tetragonal Ta₄N₅ in I4/m, Cd at the N position, most favorable crystallographically distinct site by r²SCAN (remark: not checked against measurements) -> solution energy of Cd relative to bulk Cd and N₂ 5.75 eV
amorphous In-Zn oxide (In:Zn = 1:3), O atom (bonded to 2 In and 2 Zn; 2.56 Å from the defect) at interstitial H (charge -1; as a hydroxyl; nearest metals Zn at 2.5 Å, Zn at 2.6 Å, Zn at 2.7 Å, Zn at 2.7 Å and In at 2.9 Å) by r²SCAN (remark: such values missed their lab check; a learned potential made the glass; it may ionize in a larger cell; metals trap two of the electrons, and in HSE06 such forms are almost never as stable as charge +1; includes a lasting rearrangement of the glass) -> ¹⁷O quadrupolar coupling constant C_Q -2.97 MHz, EFG asymmetry parameter η 0.54
N DB (two Si backbonds) + H near the Si₃N₄/Si(001) interface, within non-crystalline Si₃N₄, 0.1 Å from interface no. 2 by r²SCAN (remark: one site in one model; a lower structure may be missing; not checked against measurements) -> binding energy of H referenced to interstitial H (4.3 Å into the amorphous Si₃N₄), Fermi energy at the VBM of Si, positive = bound 1.97 eV, energy gained by binding H, relative to interstitial H 4.3 Å into a-Si₃N₄, for EF at the centre of the Si gap 1.97 eV, H binding energy (positive if bound) relative to interstitial H 4.3 Å into amorphous Si₃N₄, Fermi level at the CBM of Si 1.85 eV
(101̄0) face of GaN whose topmost Ga atoms each carry one NH₂ and whose topmost N atoms each carry one H, band of the antisymmetric Ga-N stretch of NH bonded to three Ga (mixed with the Ga-N stretch of NH2 bonded to Ga; 11 modes per cell), slab model with a cell area of 1.0 nm² by GGA-PBEsol (remark: not checked against measurements; less sure, as it couples to atoms that were held) -> IR intensity per cell with the field normal to the surface 2.8 km/mol